DFT results

1. IrAg2RbCl8 (No. 2): HSE06 calculated E_gap 0.00 eV
2. CaNiSn (C2/m): HSE06 calculated E_gap 0.00 eV
3. C7H11NO7 (No. 4): HSE06 calculated E_gap 4.82 eV
4. TaCuAg2Te4 (No. 111): HSE06 calculated E_gap 1.75 eV
5. Sr2GeTe4 (Ama2): r2SCAN+rVV10 calculated E_gap 0.78 eV
6. NbTl2CsBr8 (No. 10): HSE06 calculated E_gap 1.16 eV
7. Ir4LaCa (No. 216): r²SCAN calculated E_gap 0.00 eV
8. Cu3MgV4O14 (P1): HSE06 calculated E_gap 3.48 eV